Computed values

Formula & Space group & System & Theory & Result \\
\hline
Ti$_3$MoRu$_2$ & P4/mmm & - & PET-OMat-S (machine-learned potential) & lowest optical phonon frequency at Γ (imaginary shown as negative) 94.57 1/cm \\
YMoN$_3$ (010) surface & Pmc2$_1$ & 11.8 Å film & LDA & valence band maximum below the vacuum level 5.33 eV \\
Li$_2$O (lithium oxide) & Fm$\bar{3}$m & O-site Si, 1 in 16 & GGA-PBEsol & substitution energy E$_{sub}$ 10.43 eV \\
In$_5$P$_3$As$_2$ (100) surface & C2 & 4.7 Å film & r²SCAN & electron work function 4.35 eV \\
Y$_2$IrSi$_2$ & - & film, in (100) orientation,, about 13 Å thick (on the ordered crystal's own axes), with Sc for the outermost Y & r²SCAN & density of electronic states g(E) within roughly 0.2 eV on either side of the Fermi level 0.589 states/eV per atom \\
ScZnVO$_4$ & Imma & neutral antisite Sc on the vanadium sublattice, 28-atom cell & r²SCAN & near-E$_F$ spin polarization 99.97 %; total spin moment per cell 6 Bohr magnetons; largest single-site spin moment (m$_{max}$) 1.608 Bohr magnetons \\
Au$_3$Sb$_2$ (010) surface & Ibam & 5.7 Å film & r²SCAN & density of electronic states g(E) within roughly 0.2 eV on either side of the Fermi level 0.579 states/eV per atom \\
rocksalt scandium monoselenide & - & Sc-site Re, 6.25% Re & MS-B86bl & density of electronic states g(E) within roughly 0.4 eV on either side of the Fermi level 0.545 states/eV per atom \\